Computed values

DFT-PBEsol gives the neutral V_Li defect in alpha-lithium aluminate (52-atom supercell) a mean outward relaxation of the nearest neighbours around the defect of 0.055 angstrom and a largest displacement magnitude among host-lattice atoms of 0.094 angstrom.
DFT-PBEsol predicts that the neutral Ga_As defect (next to 4 Ga) in AsGaInP (Pmm2) (24-atom supercell) has a mean outward relaxation of the nearest neighbours around the defect of 0.015 angstrom and a largest displacement magnitude among host-lattice atoms of 0.043 angstrom.
DFT (r2SCAN) gives the neutral Hf_Ge defect in Ge₂HfO₈Ti (Immm) (36-atom supercell) a mean outward relaxation of the nearest neighbours around the defect of 0.134 angstrom and a largest displacement magnitude among host-lattice atoms of 0.175 angstrom.
DFT-PBE gives the neutral Mn_Ga defect (next to 4 Mn and 8 V) in Ga₂Mn₃N₂V₃ (P4̄m2) (40-atom supercell) a mean outward relaxation of the nearest neighbours around the defect of -0.060 angstrom and a largest displacement magnitude among host-lattice atoms of 0.118 angstrom.
DFT (r2SCAN) gives the neutral V_Zr defect in ordered Zr₀.₇₅Ti₀.₂₅C (Pm3̄m) (32-atom supercell) a mean outward relaxation of the nearest neighbours around the defect of 0.085 angstrom and a largest displacement magnitude among host-lattice atoms of 0.103 angstrom.
DFT-PBEsol gives a neutral Pd vacancy in Pd2Si (I4/mmm) (under +1.5% of biaxial strain in the (001) plane, 24-atom cell) a mean outward relaxation of the nearest neighbours around the defect of -0.026 angstrom and a largest displacement magnitude among host-lattice atoms of 0.053 angstrom.
DFT-PBE gives a neutral P vacancy in In4As3P (P-43m) (32-atom cell) a mean outward relaxation of the nearest neighbours around the defect of -0.192 angstrom and a largest displacement magnitude among host-lattice atoms of 0.192 angstrom.
DFT-PBE gives the neutral V_Al defect in AlIn₃P₃Sb (Amm2) (32-atom supercell) a mean outward relaxation of the nearest neighbours around the defect of -0.273 angstrom and a largest displacement magnitude among host-lattice atoms of 0.399 angstrom.
DFT (LDA) predicts that a neutral Al-on-Ti antisite (site 2 of 4) in Ti4TaNb2Al9 (Pmmm) (32-atom cell) has a mean outward relaxation of the nearest neighbours around the defect of -0.009 angstrom and a largest displacement magnitude among host-lattice atoms of 0.092 angstrom.
DFT-PBE predicts that the neutral V_Mg defect in magnesium oxide (R3̄m) (biaxial ε_∥ = -2.4% on (111), 32 atoms/cell) has a mean outward relaxation of the nearest neighbours around the defect of 0.089 angstrom and a largest displacement magnitude among host-lattice atoms of 0.089 angstrom.
DFT-PBE predicts that a neutral Zn vacancy in MgZnO2 (R-3m) (under -1.6% of biaxial strain in the (0001) plane ({111} on the underlying cubic axes), 28-atom cell) has a mean outward relaxation of the nearest neighbours around the defect of 0.126 angstrom and a largest displacement magnitude among host-lattice atoms of 0.129 angstrom.
DFT-PBEsol predicts that the neutral V_Cu defect in sulvanite-type copper niobium sulfide (32-atom supercell) has a mean outward relaxation of the nearest neighbours around the defect of 0.103 angstrom and a largest displacement magnitude among host-lattice atoms of 0.104 angstrom.